Computed values

[BEEF-vdW on rev-vdW-DF2 geometries] β-Si3N4(0001) surface with 6.0 OH/nm² and 6.0 NH/nm², ordered monolayer of the aminosilane C22H49NSi (O-H* + R-SiMe2(NMe2) → O-SiMe2R* + HNMe2, R = octadecyl), 2 molecules/nm², 1 per cell (remark: this kind of calculation missed its lab check; such changes were mostly too negative): work function change upon coating (vacuum level shift, no band bending) = -1.05 eV
[DFT-PBEsol] wurtzite GaN alloyed with Zn and Ge at 8.33% and 8.33% of the cation sites, respectively, zero stress, one Ga40Zn4Ge4N48 special quasirandom structure (SQS) (remark: not checked against measurements): a-axis lattice constant = 3.184 Å, c = 5.192 Å
[transition-state theory on ωB97M-V//r2SCAN+rVV10] amorphous HfO2 film surface with an areal OH density of 6.7/nm², ZrCl4 adsorbed, in-plane cell area 1.19 nm², pressure of the gas 10 Pa (remark: not checked against measurements; includes a surface proton's move; one patch of a glass that a learned potential made): log10 of the equilibrium site occupancy (fraction of sites) by the intact molecule at 250 °C, neglecting reactions = 0.0
[DFT (r2SCAN)] a-InGaZnO4 at a low density of 5.53 g/cm³, O atom (bonded to 1 In, 1 Ga and 1 Zn; 3.12 Å from the defect) at interstitial H (charge -1; as H on metal; nearest metals In at 1.9 Å, In at 2.3 Å, Ga at 3.2 Å, In at 3.2 Å and In at 3.3 Å) (remark: not checked against measurements; a learned potential made the glass; usually not the lowest form at this charge; without the cell's charged background, about 0.2 eV higher per unit of positive charge; with the core hole its sign may differ): initial-state chemical shift of the O 1s binding energy from its mean in the defect-free film = -0.21 eV, initial-state contribution to the O 1s binding energy shift, referenced to the same atom with no defect present = -0.10 eV
[r2SCAN+rVV10 on rescaled r2SCAN geometries] AlRh (Pm-3m), V_Al–H complex (remark: not checked against measurements): log10 of the vacancy concentration per host atom required to trap 50% of the H at 100 °C = -14.8, log10 of the vacancy concentration per host atom required to trap 50% of the H at 400 °C = -8.6, log10 of the vacancy concentration per host atom required to trap 50% of the H at 800 °C = -5.7
[r2SCAN+rVV10//rev-vdW-DF2] solid Zn2(S2CNEt2)4, molecular crystal, space group P21/c, 2 formula units per primitive cell (remark: the same calculation in rev-vdW-DF2 missed its lab check on differences between like compounds; melting and decomposition are ignored): log10(p_vap/Pa) at 25 °C = -9.4, log10(p_vap/Pa) at 175 °C = -0.2, log10(p_vap/Pa) at 225 °C = 1.7, log10(p_vap/Pa) at 275 °C = 3.2, T_subl at p_sat = 1 Torr = 512 K
[DD-RSH-CAM] Si2CN4 (Aea2), B substitutional on Si (B_Si) (remark: a lower state may be missing; a further charge may be stable; this method missed its lab check): most positive stable charge = 1 e, lowest thermodynamically stable charge state = -1 e
[HSE06 on r2SCAN geometries] amorphous ternary oxide containing indium and zinc in a mole ratio of 1 to 1, Zn atom (bonded to 4 O; 2.52 Å from the defect) at interstitial H (charge -1; as a hydroxyl; nearest metals Zn at 2.5 Å, Zn at 2.5 Å, Zn at 2.6 Å, In at 2.6 Å and In at 2.6 Å) (remark: such values missed their lab check; a learned potential made the glass; metals trap two of the electrons, and in HSE06 such forms are almost never as stable as charge +1): ⁶⁷Zn C_Q = 16.8 MHz
[DFT (r2SCAN)] amorphous mixed oxide of indium, gallium and zinc in the atomic proportions 1:1:2, Zn atom (bonded to 4 O; 3.95 Å from the defect) at an O vacancy (charge 0; the missing O was bonded to 1 In and 2 Ga; nearest metals Ga at 1.5 Å, Ga at 1.6 Å, In at 2.3 Å, Zn at 3.1 Å and Ga at 3.4 Å) (remark: not checked against measurements; a learned potential made the glass; with the core hole its sign may differ): initial-state chemical shift of the Zn 1s binding energy from its mean in the defect-free film = 0.10 eV, initial-state contribution to the Zn 1s binding energy shift, referenced to the same atom with no defect present = -0.03 eV
[r2SCAN-D4/SMD//B3LYP-D4] the aqueous oxidation of the Ge-H bond of Ge(GeH3)2F-H (a cluster model of germanium) by peracetic acid, 3 further explicit waters, etchant at 1 mol/L, multistep oxidation (remark: this method missed its lab check): complexation free energy at 25 °C (reactant complex minus separated reactants) = 25.1 kJ/mol, ΔGIM relative to the sum of the isolated reactants (adduct intermediate, T = 25 °C) = 24.7 kJ/mol, Gibbs energy of the second transition state relative to the separated reactants (Ge-O forms, H-O forms, Ge-H breaks, Ge-O breaks and O-O breaks, 25 °C) = 61.1 kJ/mol, product-complex free energy at 25 °C, referenced to the free reactants = -359.1 kJ/mol
[r2SCAN on r2SCAN+rVV10 geometries] bare, unpassivated (001) surface of the C54 polymorph of TiSi2, F atom (in C4F5; bonded to C; F-C 1.33 Å) of reacted octafluorocyclobutane (split into F (on Ti), C4F5 (on Ti) and 2 × F (on Si and Ti)), areal coverage of 0.64 per square nanometer (remark: the thin slab distorts; the surface is metastable, as it has a lower form; other products may be lower): Q_Bader of F (ground state) = -0.68 e, net Bader charge of the core-ionized fluorine atom, core-hole charge included = 0.03 e, screening electrons gained by the adsorbate with the core hole (Bader count, which overstates charge transfer) = 0.43
[ωB97M-V/C-PCM//B3LYP-D4] aqueous cleavage of the Si-O bond of Si(CH3)-O at a corner of the cage Si4O6, whose other corners bear H (a cluster model of a low-k organosilicate) by H3PO4, 3 extra explicit H2O, [etchant] = 1 M, associative pathway (remark: this method missed its lab check): complexation free energy at 25 °C (reactant complex minus separated reactants) = 36.4 kJ/mol, ΔGIM relative to the sum of the isolated reactants (adduct intermediate, T = 25 °C) = 68.4 kJ/mol, ΔG(TS2, Si–O cleavage + 2 H transfers) vs. separated reactants at 25 °C = 78.0 kJ/mol, product-complex free energy at 25 °C, referenced to the free reactants = -48.8 kJ/mol
[PBEsol (partly with r2SCAN force constants) + T-matrix and Boltzmann transport] cubic GaP, Zn substitutional on Ga (Zn_Ga), q = -1, defect density 1×10²⁰ cm⁻³, without phonon-carrier scattering (remark: the same calculation in r2SCAN missed its lab check on dopants that give free carriers): LTC at 300 K with the defect modelled solely by its mass difference ΔM = 96.2 W/m·K
[transition-state theory on HSE06-D3(BJ)//r2SCAN+rVV10] amorphous SiO2 film surface with an areal OH density of 4.1/nm², reaction O-H* + Ru(dmbd)(CO)3 → O-Ru(CO)3(dmbd·H)* (Ru(dmbd)(CO)3 = tricarbonyl(2,3-dimethylbutadiene)ruthenium) at a full inhibitor layer of (dimethylamino)trimethylsilane (bound by SiMe3(NMe2) + H* → SiC3H9* + C2H7N; 2.8 per nm²), in-plane cell area 1.45 nm², pressure of the gas 10 Pa (remark: not checked against measurements; a higher saddle may lie on the way; one patch of a glass that a learned potential made; the slab has a lower form; with estimated vibrations): log10 of the net rate per site in s⁻¹ at 150 °C, ignoring competing reactions = -42.2, log10 of the net rate per site in s⁻¹ at 250 °C, ignoring competing reactions = -34.8, log10 of the net rate per site in s⁻¹ at 350 °C, ignoring competing reactions = -30.2
[r2SCAN ΔSCF on r2SCAN+rVV10 geometries] hydroxylated monoclinic ZrO2(-111) surface (4.5 bridging OH/nm²), surface O atom (bonded to 2 Zr; accepting an H bond from N; 0.4 Å below the adsorbate-free surface's top heavy atom) beside reacted Hf(NEtMe)4 (turned into C12H33HfN4 (with H from the slab, on O and Zr)), areal coverage of 0.75 per square nanometer (remark: its lab check passed, but had no case like this; other products may be lower): O 1s binding energy (referenced to the vacuum level of the adsorbate-free surface, calibrated to one measured line) = 533.69 eV, O 1s CLS relative to the substrate component = -0.97 eV, initial-state term of ΔEB(O 1s) relative to the substrate line = -0.89 eV, core-hole screening contribution to the O 1s BE shift relative to the substrate signal = -0.08 eV
[HSE06 on r2SCAN+rVV10 geometries] t-ZrO2:Mg (P42/nmc) with 3.12% Mg on the cation sublattice and 1.56% charge-compensating V_O on the O sublattice, epitaxially strained to the (111) plane of the polar phase at -2% biaxial strain, in its own lowest-energy orientation, single Zr31MgO63 SQS (remark: not checked against measurements): calculated electronic band gap (counting any defect levels) = 5.65 eV